DFT results

1. HgBiOTe (Cmme), pressure: 1.5 GPa: HSE06 density of states within about 0.2 eV of the Fermi level 0.527 states/eV per atom
2. Ti3Co (Immm), shear strain of +1.5% between the [100] and [001] directions: r2SCAN density of states within about 0.2 eV of the Fermi level 1.087 states/eV per atom, mean Fermi velocity 2.549 10⁵ m/s, energy relative to the unstrained cell 0.700 meV/atom, shear stress 1.013 GPa